Q: What does r2SCAN+rVV10 give for a gain peak (mostly the scissor of NH2 bonded to Si) in the infrared difference spectrum (after less before, reacting groups only, field normal to the surface, 20 cm-1 line width) of the step N-H* + RuCp2 → N-Ru(C5H5)* + CpH on β-Si3N4(0001) with 6.0 NH2 and 6.0 NH per nm² (1.5 nm² cell) (remark: not checked against measurements; the product may have lower forms)?
A: The infrared intensity gained (per cell, as that of one line of the same height) is 11 km/mol.